Computed values

Calculations on Sc6N3SO2 in C2/m with SCAN (remark: doubtful: it includes the strain energy of another functional's geometry) yield an energy of mixing from Sc2NO and Sc2NS in the R-3m structure of 78.93 meV/atom.